Relaxed structures from a DFT study of Hf(NEtMe)4 adsorbed on hydroxylated wurtzite ZnO(0001), with 5.6 bridging OH per nm²

They can include metastable forms and reference structures, such as a clean host or a free molecule. Learned potentials proposed many of the starting structures, and made any amorphous part.

A slab (C12H48HfN4O72Zn64), relaxed in r2SCAN+rVV10 with the first 72 atoms held:
201
Lattice="12.9027 0 0 -6.4513 11.174 0 0 0 36" pbc="T T F"
H -0.041 1.796 5
H 6.411 1.796 5
H -1.653 4.59 5
H 4.798 4.59 5
H -3.266 7.383 5
H 3.185 7.383 5
H -4.879 10.177 5
H 1.572 10.177 5
O -0.044 1.796 5.964
O 3.194 1.811 5.997
O 6.407 1.796 5.964
O 9.645 1.811 5.997
O -1.657 4.589 5.964
O 1.581 4.605 5.997
O 4.794 4.589 5.964
O 8.033 4.605 5.997
O -3.27 7.383 5.964
O -0.032 7.398 5.997
O 3.182 7.383 5.964
O 6.42 7.398 5.997
O -4.883 10.176 5.964
O -1.645 10.192 5.997
O 1.569 10.176 5.964
O 4.807 10.192 5.997
Zn 4.696 0.817 6.592
Zn 11.148 0.817 6.592
Zn 1.662 0.919 6.626
Zn 8.113 0.919 6.626
Zn 3.083 3.61 6.592
Zn 9.535 3.61 6.592
Zn 0.049 3.712 6.626
Zn 6.5 3.712 6.626
Zn 1.471 6.404 6.592
Zn 7.922 6.404 6.592
Zn -1.564 6.506 6.626
Zn 4.887 6.506 6.626
Zn -0.142 9.197 6.592
Zn 6.309 9.197 6.592
Zn -3.177 9.299 6.626
Zn 3.275 9.299 6.626
O 1.54 0.836 8.559
O 7.992 0.836 8.559
O 4.808 0.884 8.586
O 11.26 0.884 8.586
O -0.073 3.629 8.559
O 6.379 3.629 8.559
O 3.196 3.677 8.586
O 9.647 3.677 8.586
O -1.685 6.423 8.559
O 4.766 6.423 8.559
O 1.583 6.471 8.586
O 8.034 6.471 8.586
O -3.298 9.216 8.559
O 3.153 9.216 8.559
O -0.03 9.264 8.586
O 6.421 9.264 8.586
Zn 3.163 1.796 9.166
Zn 9.615 1.796 9.166
Zn 1.551 4.59 9.166
Zn 8.002 4.59 9.166
Zn -0.062 7.383 9.166
Zn 6.389 7.383 9.166
Zn -1.675 10.177 9.166
Zn 4.776 10.177 9.166
Zn -0.035 1.787 9.272
Zn 6.417 1.787 9.272
Zn -1.647 4.58 9.272
Zn 4.804 4.58 9.272
Zn -3.26 7.374 9.272
Zn 3.191 7.374 9.272
Zn -4.873 10.168 9.272
Zn 1.578 10.168 9.272
O 3.122 1.789 11.141
O 9.579 1.771 11.12
O 1.533 4.539 11.145
O 7.949 4.555 11.13
O -0.079 7.325 11.146
O 6.352 7.355 11.121
O -1.719 10.137 11.129
O 4.75 10.155 11.114
O -0.011 1.802 11.213
O 6.427 1.808 11.239
O -1.642 4.607 11.222
O 4.824 4.603 11.233
O -3.244 7.388 11.233
O 3.175 7.395 11.243
O -4.846 10.193 11.223
O 1.568 10.192 11.217
Zn 4.754 0.849 11.677
Zn 11.232 0.866 11.674
Zn 9.604 3.654 11.685
Zn 7.996 6.437 11.691
Zn -0.079 9.215 11.683
Zn 6.398 9.24 11.674
Zn 3.179 3.654 11.769
Zn 1.543 6.397 11.75
Zn 8.029 0.861 11.921
Zn -0.061 3.643 11.93
Zn 4.789 6.454 11.919
Zn 3.176 9.274 11.882
Zn 1.563 0.86 11.958
Zn 6.396 3.655 11.962
Zn -1.663 6.443 11.967
Zn -3.283 9.232 11.963
O 4.739 0.837 13.609
O 11.204 0.852 13.588
O 9.564 3.63 13.608
O 7.946 6.407 13.618
O -0.095 9.183 13.611
O 6.372 9.225 13.591
O 3.258 3.685 13.716
O 1.581 6.322 13.722
O 1.557 0.87 13.949
O 8.059 0.853 13.929
O -0.098 3.629 13.9
O 4.751 6.527 13.914
O 3.174 9.348 13.878
O 6.405 3.618 13.999
O -1.637 6.454 13.969
O -3.272 9.234 13.962
Zn 9.706 1.83 14.317
Zn 0.034 7.377 14.34
Zn 6.454 7.435 14.316
Zn 3.04 7.457 14.339
Zn -1.622 10.186 14.309
Zn 4.86 10.224 14.294
Zn 6.312 1.669 14.396
Zn 3.193 1.825 14.356
Zn 1.593 4.474 14.388
Zn 8.07 4.612 14.351
Zn 1.385 10.101 14.549
Zn -0.207 1.702 14.581
Zn -1.822 4.49 14.564
Zn 4.737 4.593 14.637
Zn -3.439 7.281 14.585
Zn -5.044 10.089 14.609
O 11.039 2.607 15.703
O 9.449 5.409 15.695
O 1.422 8.231 15.659
O 7.818 8.204 15.697
O 6.169 10.947 15.674
O -0.286 11.015 15.678
O 4.252 2.198 16.013
H 6.677 5.791 16.243
H 4.597 1.339 16.291
O 1.985 4.045 16.283
H 3.123 6.36 16.434
H 4.726 7.156 16.376
N 4.735 5.03 16.627
H 9.338 5.355 16.648
H 1.399 8.144 16.617
H 7.702 8.141 16.65
H -0.254 10.893 16.632
H 6.069 10.911 16.628
H 10.945 2.521 16.656
H 1.148 3.981 16.755
H 6.604 4.117 16.802
C 4.138 6.345 16.846
H -3.936 11.168 16.772
C 6.168 5.108 16.957
H 0.469 1.659 17.078
H 6.43 2.018 17.174
Hf 3.495 3.327 17.74
C 2.746 0.295 17.825
H 1.746 5.971 17.91
H 4.048 6.601 17.907
H 3.832 0.231 17.951
N 2.295 1.62 18.148
C 0.856 1.756 18.115
C 6.401 2.019 18.265
H 0.609 2.775 18.437
C 6.513 5.598 18.359
H 7.588 5.501 18.535
H 6.254 6.65 18.498
H -4.137 10.687 18.465
H 6.541 0.973 18.593
H 7.295 2.567 18.616
H -6.269 10.921 18.691
N 5.183 2.61 18.758
C 1.621 5.643 18.945
C 0.075 0.789 19.006
H 11.911 1.031 18.99
H 5.989 5.008 19.112
H 0.543 5.414 19.066
N 2.399 4.437 19.156
H 1.379 7.692 19.626
H 3.021 7.049 19.824
C 1.959 6.801 19.884
H 0.425 0.854 20.039
C 5.205 2.647 20.218
C 2.056 3.847 20.442
H 2.389 2.809 20.489
H 5.591 0.534 20.597
H 3.88 0.978 20.563
H 6.197 2.987 20.563
H 4.497 3.4 20.571
H 0.963 3.844 20.591
C 4.873 1.308 20.876
H 1.733 6.554 20.922
H 2.492 4.381 21.298
H 4.886 1.394 21.965

A slab (C12H48HfN4O72Zn64), relaxed in r2SCAN+rVV10 with the first 72 atoms held:
201
Lattice="12.9027 0 0 -6.4513 11.174 0 0 0 36" pbc="T T F"
H -0.041 1.796 5
H 6.411 1.796 5
H -1.653 4.59 5
H 4.798 4.59 5
H -3.266 7.383 5
H 3.185 7.383 5
H -4.879 10.177 5
H 1.572 10.177 5
O -0.044 1.796 5.964
O 3.194 1.811 5.997
O 6.407 1.796 5.964
O 9.645 1.811 5.997
O -1.657 4.589 5.964
O 1.581 4.605 5.997
O 4.794 4.589 5.964
O 8.033 4.605 5.997
O -3.27 7.383 5.964
O -0.032 7.398 5.997
O 3.182 7.383 5.964
O 6.42 7.398 5.997
O -4.883 10.176 5.964
O -1.645 10.192 5.997
O 1.569 10.176 5.964
O 4.807 10.192 5.997
Zn 4.696 0.817 6.592
Zn 11.148 0.817 6.592
Zn 1.662 0.919 6.626
Zn 8.113 0.919 6.626
Zn 3.083 3.61 6.592
Zn 9.535 3.61 6.592
Zn 0.049 3.712 6.626
Zn 6.5 3.712 6.626
Zn 1.471 6.404 6.592
Zn 7.922 6.404 6.592
Zn -1.564 6.506 6.626
Zn 4.887 6.506 6.626
Zn -0.142 9.197 6.592
Zn 6.309 9.197 6.592
Zn -3.177 9.299 6.626
Zn 3.275 9.299 6.626
O 1.54 0.836 8.559
O 7.992 0.836 8.559
O 4.808 0.884 8.586
O 11.26 0.884 8.586
O -0.073 3.629 8.559
O 6.379 3.629 8.559
O 3.196 3.677 8.586
O 9.647 3.677 8.586
O -1.685 6.423 8.559
O 4.766 6.423 8.559
O 1.583 6.471 8.586
O 8.034 6.471 8.586
O -3.298 9.216 8.559
O 3.153 9.216 8.559
O -0.03 9.264 8.586
O 6.421 9.264 8.586
Zn 3.163 1.796 9.166
Zn 9.615 1.796 9.166
Zn 1.551 4.59 9.166
Zn 8.002 4.59 9.166
Zn -0.062 7.383 9.166
Zn 6.389 7.383 9.166
Zn -1.675 10.177 9.166
Zn 4.776 10.177 9.166
Zn -0.035 1.787 9.272
Zn 6.417 1.787 9.272
Zn -1.647 4.58 9.272
Zn 4.804 4.58 9.272
Zn -3.26 7.374 9.272
Zn 3.191 7.374 9.272
Zn -4.873 10.168 9.272
Zn 1.578 10.168 9.272
O 9.556 1.749 11.133
O 3.137 1.756 11.146
O 7.973 4.548 11.116
O -0.107 7.363 11.132
O 6.385 7.363 11.106
O 4.737 10.143 11.124
O -1.731 10.185 11.134
O -0.039 1.821 11.224
O 6.436 1.787 11.234
O -1.634 4.604 11.234
O 1.526 4.558 11.153
O 4.796 4.579 11.232
O -3.227 7.408 11.22
O 3.186 7.387 11.228
O -4.857 10.191 11.213
O 1.594 10.175 11.242
Zn 11.214 0.855 11.688
Zn 3.146 3.614 11.743
Zn 9.617 3.633 11.69
Zn 1.517 6.442 11.708
Zn 8.028 6.435 11.657
Zn 6.396 9.246 11.676
Zn -0.101 9.251 11.686
Zn 4.778 0.866 11.788
Zn 4.816 6.459 11.83
Zn 1.547 0.858 11.931
Zn 6.413 3.639 11.908
Zn 3.19 9.236 11.925
Zn 8.005 0.845 11.978
Zn -0.054 3.659 11.969
Zn -1.664 6.45 11.969
Zn -3.278 9.249 11.957
O 11.17 0.809 13.612
O 9.579 3.588 13.617
O 8.011 6.396 13.569
O 6.361 9.21 13.591
O -0.15 9.299 13.608
O 4.826 0.924 13.734
O 3.168 3.582 13.711
O 1.492 6.471 13.654
O 4.855 6.501 13.817
O 1.5 0.849 13.9
O 6.382 3.705 13.893
O -3.309 9.257 13.94
O 8.008 0.789 14.018
O -0.022 3.687 13.969
O -1.651 6.466 13.964
O 3.224 9.183 13.964
Zn 1.633 4.638 14.342
Zn 4.684 4.625 14.323
Zn 8.083 4.614 14.313
Zn 6.511 7.403 14.275
Zn 4.873 10.193 14.332
Zn 3.167 1.738 14.407
Zn 9.678 1.798 14.358
Zn 3.113 7.257 14.413
Zn -0.042 7.483 14.359
Zn 1.472 10.019 14.434
Zn -1.69 10.243 14.407
Zn -0.218 1.7 14.567
Zn -1.82 4.494 14.585
Zn -3.429 7.29 14.58
Zn -5.053 10.082 14.573
Zn 6.324 1.786 14.656
O 3.056 5.531 15.632
O 11.089 2.586 15.689
O 9.458 5.383 15.686
O 7.798 8.092 15.659
O 6.213 10.959 15.705
O 0.959 8.531 15.795
H 8.36 2.946 16.214
O -0.999 10.571 16.22
O 3.514 1.548 16.325
H 6.489 4.377 16.291
H -0.399 9.834 16.423
H 4.85 3.685 16.546
N 6.397 2.261 16.622
H 11.014 2.51 16.644
H 9.351 5.297 16.637
H 3.062 5.457 16.592
H 7.71 8.016 16.613
H 1.385 8.23 16.602
H 8.22 1.241 16.65
H 6.127 10.896 16.661
H 2.71 1.233 16.758
C 5.902 3.619 16.849
C 7.842 2.239 16.899
H -3.051 9.513 16.942
H -4.705 10.04 17.252
H 1.481 10.632 17.557
C -3.743 9.804 17.736
Hf 4.946 0.769 17.853
H 5.929 3.906 17.904
H 2.985 3.06 18.14
C 8.282 2.59 18.315
H 9.369 2.498 18.399
H -3.923 8.908 18.362
N -3.211 10.898 18.51
H 8.015 3.613 18.587
C 1.232 10.389 18.593
H 0.981 1.273 18.723
H 1.276 9.29 18.677
H -6.04 10.777 18.917
H 7.823 1.912 19.034
N -0.053 10.93 18.954
C 3.495 3.227 19.092
H 3.844 4.278 19.102
H 2.045 10.779 19.23
N 4.598 2.3 19.25
C 0.989 0.403 19.388
H -1.73 8.875 19.686
C -4.022 11.144 19.684
H 2.738 3.145 19.886
H -0.086 8.349 20.093
H 5.859 3.687 20.214
H 0.47 0.676 20.31
H 2.915 0.748 20.275
H -4.061 10.235 20.314
C -0.453 10.496 20.289
H 6.273 1.989 20.431
C 5.429 2.678 20.379
C -0.891 9.035 20.367
H -1.289 11.117 20.624
H 0.369 10.675 21.005
H -1.21 8.78 21.38
C 4.726 2.688 21.737
H 3.929 3.432 21.783
H 4.29 1.711 21.958
H 5.442 2.925 22.527

A slab (C12H48HfN4O72Zn64), relaxed in r2SCAN+rVV10 with the first 72 atoms held:
201
Lattice="12.9027 0 0 -6.4513 11.174 0 0 0 36" pbc="T T F"
H -0.041 1.796 5
H 6.411 1.796 5
H -1.653 4.59 5
H 4.798 4.59 5
H -3.266 7.383 5
H 3.185 7.383 5
H -4.879 10.177 5
H 1.572 10.177 5
O -0.044 1.796 5.964
O 3.194 1.811 5.997
O 6.407 1.796 5.964
O 9.645 1.811 5.997
O -1.657 4.589 5.964
O 1.581 4.605 5.997
O 4.794 4.589 5.964
O 8.033 4.605 5.997
O -3.27 7.383 5.964
O -0.032 7.398 5.997
O 3.182 7.383 5.964
O 6.42 7.398 5.997
O -4.883 10.176 5.964
O -1.645 10.192 5.997
O 1.569 10.176 5.964
O 4.807 10.192 5.997
Zn 4.696 0.817 6.592
Zn 11.148 0.817 6.592
Zn 1.662 0.919 6.626
Zn 8.113 0.919 6.626
Zn 3.083 3.61 6.592
Zn 9.535 3.61 6.592
Zn 0.049 3.712 6.626
Zn 6.5 3.712 6.626
Zn 1.471 6.404 6.592
Zn 7.922 6.404 6.592
Zn -1.564 6.506 6.626
Zn 4.887 6.506 6.626
Zn -0.142 9.197 6.592
Zn 6.309 9.197 6.592
Zn -3.177 9.299 6.626
Zn 3.275 9.299 6.626
O 1.54 0.836 8.559
O 7.992 0.836 8.559
O 4.808 0.884 8.586
O 11.26 0.884 8.586
O -0.073 3.629 8.559
O 6.379 3.629 8.559
O 3.196 3.677 8.586
O 9.647 3.677 8.586
O -1.685 6.423 8.559
O 4.766 6.423 8.559
O 1.583 6.471 8.586
O 8.034 6.471 8.586
O -3.298 9.216 8.559
O 3.153 9.216 8.559
O -0.03 9.264 8.586
O 6.421 9.264 8.586
Zn 3.163 1.796 9.166
Zn 9.615 1.796 9.166
Zn 1.551 4.59 9.166
Zn 8.002 4.59 9.166
Zn -0.062 7.383 9.166
Zn 6.389 7.383 9.166
Zn -1.675 10.177 9.166
Zn 4.776 10.177 9.166
Zn -0.035 1.787 9.272
Zn 6.417 1.787 9.272
Zn -1.647 4.58 9.272
Zn 4.804 4.58 9.272
Zn -3.26 7.374 9.272
Zn 3.191 7.374 9.272
Zn -4.873 10.168 9.272
Zn 1.578 10.168 9.272
O 9.555 1.748 11.133
O 1.529 4.553 11.15
O 8.007 4.564 11.111
O -0.12 7.369 11.116
O 6.376 7.354 11.115
O 4.733 10.138 11.126
O -1.746 10.19 11.128
O -0.05 1.832 11.224
O 3.126 1.776 11.155
O 6.446 1.757 11.222
O -1.621 4.612 11.23
O -3.238 7.415 11.22
O 3.194 7.383 11.225
O -4.87 10.193 11.213
O 1.6 10.171 11.239
O 4.803 4.567 11.27
Zn 11.213 0.851 11.693
Zn 9.644 3.629 11.691
Zn 1.508 6.446 11.68
Zn 8.027 6.445 11.683
Zn 6.389 9.242 11.685
Zn -0.105 9.254 11.664
Zn 4.77 0.869 11.773
Zn 3.121 3.62 11.786
Zn 6.471 3.608 11.842
Zn 1.53 0.861 11.922
Zn 4.808 6.471 11.852
Zn 3.187 9.228 11.939
Zn 8.018 0.832 11.99
Zn -0.049 3.668 11.986
Zn -1.671 6.458 11.963
Zn -3.288 9.254 11.96
O 11.165 0.799 13.615
O 9.623 3.584 13.614
O 7.997 6.405 13.598
O 1.459 6.496 13.597
O 6.344 9.19 13.6
O -0.169 9.314 13.574
O 4.801 0.959 13.712
O 3.157 3.636 13.799
O 6.498 3.633 13.827
O 1.469 0.864 13.887
O -1.676 6.478 13.948
O 4.83 6.451 13.884
O -3.327 9.278 13.944
O 8.023 0.781 14.032
O -0.016 3.701 13.986
O 3.212 9.162 13.975
Zn 4.824 4.534 14.063
Zn 8.137 4.615 14.308
Zn 6.495 7.4 14.316
Zn -0.07 7.493 14.341
Zn 4.856 10.183 14.341
Zn 3.138 1.736 14.393
Zn 9.679 1.796 14.373
Zn 1.597 4.716 14.432
Zn 3.069 7.235 14.449
Zn 1.451 9.997 14.436
Zn -1.707 10.261 14.372
Zn -0.236 1.713 14.565
Zn -1.802 4.513 14.589
Zn -3.43 7.312 14.616
Zn -5.075 10.094 14.586
Zn 6.34 1.728 14.666
O 11.072 2.574 15.702
O 9.482 5.394 15.693
O 7.793 8.123 15.689
O 6.201 10.948 15.706
O 2.529 5.852 15.844
O 0.878 8.505 15.797
O -0.74 10.696 16.041
H 4.57 3.612 16.233
H 6.157 4.462 16.215
O 3.472 1.313 16.281
H 8.149 3.154 16.255
H -0.262 9.873 16.27
H 1.398 8.007 16.438
H 3.093 5.491 16.534
N 6.212 2.355 16.595
H 9.377 5.291 16.644
H 7.72 8.071 16.646
H 11.015 2.468 16.656
C 5.564 3.658 16.697
H 6.15 10.816 16.657
H 2.635 1.274 16.755
H 8.096 1.519 16.913
H -2.441 8.475 16.86
C 7.623 2.501 16.986
H -4.464 10.096 17.126
H 1.496 10.572 17.212
H 5.406 3.977 17.733
Hf 4.988 0.638 17.757
H 3.179 3.272 17.802
C -2.183 8.791 17.902
H -1.095 8.747 17.987
N -2.655 10.114 18.216
C -4.093 10.226 18.168
C 1.475 10.605 18.303
C 7.883 3.084 18.371
H 7.584 4.133 18.436
H 2.09 0.074 18.462
H 8.806 0.012 18.637
H 8.95 3.03 18.603
H -2.587 8.014 18.567
H 1.636 9.572 18.651
N 6.696 0.008 18.786
H -4.737 8.218 18.777
C 3.066 2.986 18.851
H 1.992 2.743 18.986
H 6.964 9.486 19.034
N 3.869 1.806 19.11
H 7.339 2.519 19.13
C -4.869 9.264 19.069
H 2.789 5.06 19.43
C 3.382 4.193 19.734
H 4.442 4.454 19.666
H -4.534 9.357 20.104
C 6.721 0.087 20.244
C 3.545 1.266 20.422
H 3.9 0.237 20.513
H 7.706 0.458 20.576
H 5.998 0.836 20.579
H 2.453 1.245 20.578
H -1.021 9.578 20.643
H 0.698 9.168 20.674
H 3.159 3.992 20.782
C -0.032 9.935 20.94
H 3.974 1.845 21.252
H -0.013 10.05 22.026

A slab (C12H48HfN4O72Zn64), relaxed in r2SCAN+rVV10 with the first 72 atoms held:
201
Lattice="12.9027 0 0 -6.4513 11.174 0 0 0 36" pbc="T T F"
H -0.041 1.796 5
H 6.411 1.796 5
H -1.653 4.59 5
H 4.798 4.59 5
H -3.266 7.383 5
H 3.185 7.383 5
H -4.879 10.177 5
H 1.572 10.177 5
O -0.044 1.796 5.964
O 3.194 1.811 5.997
O 6.407 1.796 5.964
O 9.645 1.811 5.997
O -1.657 4.589 5.964
O 1.581 4.605 5.997
O 4.794 4.589 5.964
O 8.033 4.605 5.997
O -3.27 7.383 5.964
O -0.032 7.398 5.997
O 3.182 7.383 5.964
O 6.42 7.398 5.997
O -4.883 10.176 5.964
O -1.645 10.192 5.997
O 1.569 10.176 5.964
O 4.807 10.192 5.997
Zn 4.696 0.817 6.592
Zn 11.148 0.817 6.592
Zn 1.662 0.919 6.626
Zn 8.113 0.919 6.626
Zn 3.083 3.61 6.592
Zn 9.535 3.61 6.592
Zn 0.049 3.712 6.626
Zn 6.5 3.712 6.626
Zn 1.471 6.404 6.592
Zn 7.922 6.404 6.592
Zn -1.564 6.506 6.626
Zn 4.887 6.506 6.626
Zn -0.142 9.197 6.592
Zn 6.309 9.197 6.592
Zn -3.177 9.299 6.626
Zn 3.275 9.299 6.626
O 1.54 0.836 8.559
O 7.992 0.836 8.559
O 4.808 0.884 8.586
O 11.26 0.884 8.586
O -0.073 3.629 8.559
O 6.379 3.629 8.559
O 3.196 3.677 8.586
O 9.647 3.677 8.586
O -1.685 6.423 8.559
O 4.766 6.423 8.559
O 1.583 6.471 8.586
O 8.034 6.471 8.586
O -3.298 9.216 8.559
O 3.153 9.216 8.559
O -0.03 9.264 8.586
O 6.421 9.264 8.586
Zn 3.163 1.796 9.166
Zn 9.615 1.796 9.166
Zn 1.551 4.59 9.166
Zn 8.002 4.59 9.166
Zn -0.062 7.383 9.166
Zn 6.389 7.383 9.166
Zn -1.675 10.177 9.166
Zn 4.776 10.177 9.166
Zn -0.035 1.787 9.272
Zn 6.417 1.787 9.272
Zn -1.647 4.58 9.272
Zn 4.804 4.58 9.272
Zn -3.26 7.374 9.272
Zn 3.191 7.374 9.272
Zn -4.873 10.168 9.272
Zn 1.578 10.168 9.272
O 3.14 1.759 11.135
O 9.579 1.758 11.125
O 7.956 4.541 11.13
O 1.501 4.562 11.134
O 6.361 7.349 11.119
O -0.115 7.387 11.149
O -1.724 10.176 11.145
O 4.747 10.15 11.115
O -0.016 1.819 11.223
O 6.444 1.805 11.229
O -1.638 4.602 11.235
O 4.817 4.592 11.242
O -3.245 7.372 11.217
O 3.195 7.37 11.219
O -4.867 10.201 11.208
O 1.577 10.156 11.246
Zn 11.235 0.859 11.684
Zn 3.142 3.637 11.69
Zn 9.609 3.64 11.695
Zn 1.521 6.442 11.692
Zn 8 6.425 11.685
Zn 6.395 9.235 11.671
Zn 4.784 0.878 11.753
Zn -0.109 9.257 11.751
Zn 8.023 0.848 11.928
Zn 1.562 0.864 11.949
Zn 4.799 6.458 11.914
Zn -3.299 9.225 11.906
Zn 3.204 9.22 11.891
Zn 6.406 3.638 11.958
Zn -0.059 3.651 11.971
Zn -1.665 6.444 11.969
O 11.216 0.831 13.603
O 3.131 3.63 13.625
O 9.564 3.598 13.624
O 7.965 6.384 13.607
O 1.485 6.451 13.624
O 6.376 9.205 13.585
O 4.852 0.944 13.694
O -0.169 9.334 13.726
O 8.06 0.775 13.929
O 1.565 0.857 13.927
O 4.81 6.491 13.922
O -3.343 9.19 13.867
O 3.265 9.182 13.889
O -0.051 3.666 13.973
O 6.376 3.661 13.994
O -1.644 6.465 13.971
Zn 9.704 1.794 14.331
Zn 1.598 4.625 14.325
Zn 6.488 7.422 14.313
Zn -0.02 7.465 14.345
Zn 4.877 10.197 14.303
Zn -1.779 10.265 14.322
Zn 3.207 1.786 14.385
Zn 4.654 4.575 14.36
Zn 8.072 4.603 14.352
Zn 1.554 10.007 14.371
Zn -0.191 1.693 14.612
Zn 6.376 1.721 14.646
Zn -1.827 4.486 14.592
Zn -3.437 7.278 14.565
Zn 3.031 7.261 14.553
Zn -5.04 10.088 14.56
O 11.048 2.585 15.707
O 2.984 5.385 15.695
O 9.454 5.398 15.696
O 7.833 8.176 15.702
O 1.403 8.269 15.666
O 6.194 10.952 15.672
O 3.976 2.544 16.071
O -2.33 10.94 16.103
H 8.507 0.613 16.295
H 3.484 3.345 16.297
H 8.285 2.925 16.549
H -2.87 10.26 16.523
H 1.379 1.98 16.554
H 6.676 3.672 16.597
H 2.834 5.49 16.641
H 1.28 8.321 16.619
H 6.144 10.886 16.629
N 6.644 1.562 16.657
H 10.951 2.497 16.659
H 9.359 5.341 16.651
H 7.706 8.102 16.652
H 0.709 10.716 16.702
C 7.621 0.504 16.954
C 7.272 2.847 16.991
H -0.761 9.519 17.137
H 5.032 4.441 17.507
H -4.813 10.31 17.46
Hf 4.469 1.236 17.72
C 1.366 1.918 17.671
H 0.702 3.975 17.731
H -2.88 8.436 17.78
H 0.368 1.52 17.913
H -1.522 7.316 17.926
H 7.376 3.005 18.07
H 2.435 3.76 18.086
N 2.386 1.02 18.169
C 1.44 3.335 18.225
C -0.968 9.394 18.201
C -1.96 8.233 18.336
C 8.15 0.447 18.384
C -4.602 10.872 18.398
H 2.289 10.711 18.52
H 8.802 1.294 18.606
C 4.965 4.309 18.589
H -0.016 9.087 18.678
N -1.396 10.666 18.758
N 4.663 2.939 18.933
H 5.91 4.682 19.015
H 4.173 4.989 18.955
H -3.901 10.269 18.975
H -5.553 10.908 18.953
H 7.33 0.438 19.102
H 1.243 3.336 19.299
H -2.231 8.037 19.374
C -1.364 10.6 20.208
C 4.206 2.86 20.313
H 3.683 1.909 20.461
H 3.442 3.637 20.492
H -2.12 9.917 20.627
H -0.384 10.25 20.575
H 4.91 0.402 20.655
H 6.094 2.265 21.198
C 5.316 3.017 21.349
H 5.786 4 21.279
H 4.924 2.91 22.364
